Calculated properties

Formula & System & Theory & W(central)–O(leaving) bond length [Å] & Magnitude of the imaginary frequency ν‡ [cm⁻¹] \\
\hline
transition state of the aqueous hydrolytic cleavage of W-O in WO2(OH)-OWO2OH (WO3 model cluster) & no further explicit waters, etchant at 1 mol/L, hydrolysis; at this point: W-O breaks & B3LYP-D4/C-PCM & 2.792 & 50 \\